[r²SCAN shifted to the HSE06 gap] trigonal K3PaSn2O6 in P-3m1: direct absorption onset at α = 1 μm⁻¹ = 4.10 eV, theoretical onset energy in excess of the band gap E_g = 0.90 eV, direct absorption onset at α = 10 μm⁻¹ = 4.14 eV, direct-transition absorption coefficient α(589 nm) = 0.00 per μm, ideal solar conversion efficiency of a 0.5 micron thick PV cell without phonon-assisted absorption = 0.0 %
[r²SCAN shifted to the HSE06 gap] trigonal YMgNpO6 in P-31c: direct absorption onset at α = 1 μm⁻¹ = 3.06 eV, theoretical onset energy in excess of the band gap E_g = 0.13 eV, direct absorption onset at α = 10 μm⁻¹ = 4.13 eV, direct-transition absorption coefficient α(589 nm) = 0.00 per μm, ideal solar conversion efficiency of a 0.5 micron thick PV cell without phonon-assisted absorption = 3.6 %
[r²SCAN+rVV10 shifted to the HSE06 gap] monoclinic C24H22Cl6N6O4Zn in C2: direct absorption onset at α = 1 μm⁻¹ = 5.22 eV, theoretical onset energy in excess of the band gap E_g = 0.01 eV, direct absorption onset at α = 10 μm⁻¹ = 5.22 eV, direct-transition absorption coefficient α(589 nm) = 0.00 per μm, ideal solar conversion efficiency of a 0.5 micron thick PV cell without phonon-assisted absorption = 0.0 %
[r²SCAN+U shifted to the HSE06 gap] trigonal KBaVF6 in P3m1: direct absorption onset at α = 1 μm⁻¹ = 7.13 eV, theoretical onset energy in excess of the band gap E_g = 3.48 eV, direct absorption onset at α = 10 μm⁻¹ = 7.21 eV, direct-transition absorption coefficient α(589 nm) = 0.00 per μm, ideal solar conversion efficiency of a 0.5 micron thick PV cell without phonon-assisted absorption = 0.2 %
[r²SCAN+U shifted to the HSE06 gap] monoclinic Sr3CoPtO6 in C2/c: direct absorption onset at α = 1 μm⁻¹ = 4.34 eV, theoretical onset energy in excess of the band gap E_g = 0.28 eV, direct absorption onset at α = 10 μm⁻¹ = 4.82 eV, direct-transition absorption coefficient α(589 nm) = 0.00 per μm, ideal solar conversion efficiency of a 0.5 micron thick PV cell without phonon-assisted absorption = 0.0 %
[r²SCAN+rVV10 shifted to the HSE06 gap] CsPbErBr6 in P312 (remark: 4f levels left out): direct absorption onset at α = 1 μm⁻¹ = 4.92 eV, theoretical onset energy in excess of the band gap E_g = 0.01 eV, direct absorption onset at α = 10 μm⁻¹ = 5.02 eV, direct-transition absorption coefficient α(589 nm) = 0.00 per μm, ideal solar conversion efficiency of a 0.5 micron thick PV cell without phonon-assisted absorption = 0.0 %
[r²SCAN+rVV10 shifted to the HSE06 gap] orthorhombic BNH3F3 in Pbca: direct absorption onset at α = 1 μm⁻¹ = 10.19 eV, theoretical onset energy in excess of the band gap E_g = 0.10 eV, direct absorption onset at α = 10 μm⁻¹ = 11.12 eV, direct-transition absorption coefficient α(589 nm) = 0.00 per μm, ideal solar conversion efficiency of a 0.5 micron thick PV cell without phonon-assisted absorption = 0.0 %
[r²SCAN shifted to the HSE06 gap] rhombohedral SrCaNBr in R3m: direct absorption onset at α = 1 μm⁻¹ = 3.26 eV, theoretical onset energy in excess of the band gap E_g = 0.03 eV, direct absorption onset at α = 10 μm⁻¹ = 3.76 eV, direct-transition absorption coefficient α(589 nm) = 0.00 per μm, ideal solar conversion efficiency of a 0.5 micron thick PV cell without phonon-assisted absorption = 2.5 %
[r²SCAN shifted to the HSE06 gap] CeAgO(AsO4) in C2/c: direct absorption onset at α = 1 μm⁻¹ = 3.47 eV, theoretical onset energy in excess of the band gap E_g = 0.20 eV, direct absorption onset at α = 10 μm⁻¹ = 3.58 eV, direct-transition absorption coefficient α(589 nm) = 0.00 per μm, ideal solar conversion efficiency of a 0.5 micron thick PV cell without phonon-assisted absorption = 1.5 %
[r²SCAN+rVV10 shifted to the HSE06 gap] rhombohedral Co(ClO4)2 in R-3: direct absorption onset at α = 1 μm⁻¹ = 5.03 eV, theoretical onset energy in excess of the band gap E_g = 0.13 eV, direct absorption onset at α = 10 μm⁻¹ = 6.69 eV, direct-transition absorption coefficient α(589 nm) = 0.00 per μm, ideal solar conversion efficiency of a 0.5 micron thick PV cell without phonon-assisted absorption = 0.0 %
[r²SCAN shifted to the HSE06 gap] NaGd(NH2)4 in C2/c: direct absorption onset at α = 1 μm⁻¹ = 4.47 eV, theoretical onset energy in excess of the band gap E_g = 0.18 eV, direct absorption onset at α = 10 μm⁻¹ = 5.24 eV, direct-transition absorption coefficient α(589 nm) = 0.00 per μm, ideal solar conversion efficiency of a 0.5 micron thick PV cell without phonon-assisted absorption = 0.0 %
[r²SCAN shifted to the HSE06 gap] orthorhombic KAl(BH4)4 in Fddd: direct absorption onset at α = 1 μm⁻¹ = 8.20 eV, theoretical onset energy in excess of the band gap E_g = 0.24 eV, direct absorption onset at α = 10 μm⁻¹ = 8.54 eV, direct-transition absorption coefficient α(589 nm) = 0.00 per μm, ideal solar conversion efficiency of a 0.5 micron thick PV cell without phonon-assisted absorption = 0.0 %
[r²SCAN+rVV10 shifted to the HSE06 gap] NHS7 in Pnma: direct absorption onset at α = 1 μm⁻¹ = 3.97 eV, theoretical onset energy in excess of the band gap E_g = 0.35 eV, direct absorption onset at α = 10 μm⁻¹ = 4.20 eV, direct-transition absorption coefficient α(589 nm) = 0.00 per μm, ideal solar conversion efficiency of a 0.5 micron thick PV cell without phonon-assisted absorption = 0.2 %
[r²SCAN+rVV10 shifted to the HSE06 gap] monoclinic Rb2SmTmS4 in P2/m (remark: 4f levels left out): direct absorption onset at α = 1 μm⁻¹ = 3.69 eV, theoretical onset energy in excess of the band gap E_g = 0.54 eV, direct absorption onset at α = 10 μm⁻¹ = 3.85 eV, direct-transition absorption coefficient α(589 nm) = 0.00 per μm, ideal solar conversion efficiency of a 0.5 micron thick PV cell without phonon-assisted absorption = 0.8 %
[r²SCAN+rVV10 shifted to the HSE06 gap] monoclinic KAlSe2 in C2/c: direct absorption onset at α = 1 μm⁻¹ = 4.15 eV, theoretical onset energy in excess of the band gap E_g = 0.38 eV, direct absorption onset at α = 10 μm⁻¹ = 4.72 eV, direct-transition absorption coefficient α(589 nm) = 0.00 per μm, ideal solar conversion efficiency of a 0.5 micron thick PV cell without phonon-assisted absorption = 0.0 %
[r²SCAN shifted to the HSE06 gap] orthorhombic Ca5TiN4F2 in Amm2: direct absorption onset at α = 1 μm⁻¹ = 3.32 eV, theoretical onset energy in excess of the band gap E_g = 0.46 eV, direct absorption onset at α = 10 μm⁻¹ = 3.97 eV, direct-transition absorption coefficient α(589 nm) = 0.00 per μm, ideal solar conversion efficiency of a 0.5 micron thick PV cell without phonon-assisted absorption = 2.2 %
[r²SCAN+U shifted to the HSE06 gap] CaMnF6 in R-3: direct absorption onset at α = 1 μm⁻¹ = 5.65 eV, theoretical onset energy in excess of the band gap E_g = 0.10 eV, direct absorption onset at α = 10 μm⁻¹ = 6.45 eV, direct-transition absorption coefficient α(589 nm) = 0.00 per μm, ideal solar conversion efficiency of a 0.5 micron thick PV cell without phonon-assisted absorption = 0.0 %
[r²SCAN shifted to the HSE06 gap] rhombohedral LiNbTeO6 in R3: direct absorption onset at α = 1 μm⁻¹ = 4.32 eV, theoretical onset energy in excess of the band gap E_g = 0.39 eV, direct absorption onset at α = 10 μm⁻¹ = 4.79 eV, direct-transition absorption coefficient α(589 nm) = 0.00 per μm, ideal solar conversion efficiency of a 0.5 micron thick PV cell without phonon-assisted absorption = 0.0 %
[r²SCAN+rVV10 shifted to the HSE06 gap] monoclinic InBrCl4 in C2/c: direct absorption onset at α = 1 μm⁻¹ = 3.98 eV, theoretical onset energy in excess of the band gap E_g = 0.20 eV, direct absorption onset at α = 10 μm⁻¹ = 4.29 eV, direct-transition absorption coefficient α(589 nm) = 0.00 per μm, ideal solar conversion efficiency of a 0.5 micron thick PV cell without phonon-assisted absorption = 0.0 %
[r²SCAN shifted to the HSE06 gap] Y2CuGe2O8 in Cm: direct absorption onset at α = 1 μm⁻¹ = 4.05 eV, theoretical onset energy in excess of the band gap E_g = 0.01 eV, direct absorption onset at α = 10 μm⁻¹ = 4.30 eV, direct-transition absorption coefficient α(589 nm) = 0.00 per μm, ideal solar conversion efficiency of a 0.5 micron thick PV cell without phonon-assisted absorption = 0.0 %
[r²SCAN shifted to the HSE06 gap] orthorhombic Y4TiSi2O9F6 in Cmcm: direct absorption onset at α = 1 μm⁻¹ = 5.22 eV, theoretical onset energy in excess of the band gap E_g = 0.64 eV, direct absorption onset at α = 10 μm⁻¹ = 5.30 eV, direct-transition absorption coefficient α(589 nm) = 0.00 per μm, ideal solar conversion efficiency of a 0.5 micron thick PV cell without phonon-assisted absorption = 0.0 %
[r²SCAN+rVV10 shifted to the HSE06 gap] monoclinic K3AlS3 in C2/m: direct absorption onset at α = 1 μm⁻¹ = 4.46 eV, theoretical onset energy in excess of the band gap E_g = 0.43 eV, direct absorption onset at α = 10 μm⁻¹ = 4.88 eV, direct-transition absorption coefficient α(589 nm) = 0.00 per μm, ideal solar conversion efficiency of a 0.5 micron thick PV cell without phonon-assisted absorption = 0.0 %
[r²SCAN+rVV10 shifted to the HSE06 gap] triclinic C36H30As2N2O4Pd in P-1: direct absorption onset at α = 1 μm⁻¹ = 3.95 eV, theoretical onset energy in excess of the band gap E_g = 0.11 eV, direct absorption onset at α = 10 μm⁻¹ = 3.95 eV, direct-transition absorption coefficient α(589 nm) = 0.00 per μm, ideal solar conversion efficiency of a 0.5 micron thick PV cell without phonon-assisted absorption = 0.0 %
[r²SCAN+rVV10 shifted to the HSE06 gap] monoclinic Cs4AuHF2 in P2/m: direct absorption onset at α = 1 μm⁻¹ = 3.46 eV, theoretical onset energy in excess of the band gap E_g = 0.33 eV, direct absorption onset at α = 10 μm⁻¹ = 3.97 eV, direct-transition absorption coefficient α(589 nm) = 0.00 per μm, ideal solar conversion efficiency of a 0.5 micron thick PV cell without phonon-assisted absorption = 1.7 %